| Formula | Space group | Theory | Rigidity modulus [GPa] | Modulus of elasticity in tension [GPa] |
|---|---|---|---|---|
| Al₃CoO₆ | R3 | r²SCAN | 163.6 | 405 |
| Cs2PbCdTe4 | I-42m | r2SCAN+rVV10 | 10 | 25 |
| AgHgTe₂Tl | Pnma | r2SCAN+rVV10 | 13 | 34 |
| La₃Li₃Si₂Sn | P6̄2m | r²SCAN | 35 | 85 |
| AgSTl | P4/nmm | r2SCAN+rVV10 | 6 | 17 |
| C₂LiO₆Tl | R3̄ | r²SCAN | 36.5 | 93 |
| ScRh3 | Pm-3m | PBE | 85.5 | 223 |
| F₄LuNa | P4/mmm | r²SCAN | 41.9 | 107 |
| KO₁₂P₄Pr | P2₁ | r²SCAN | 35 | 85 |
| Be₄MoV | F4̄3m | r²SCAN | 149 | 353 |
| BeMo | Cmcm | r²SCAN | 167 | 401 |
| Li₂MnO₃ | Immm | r²SCAN | 101 | 243 |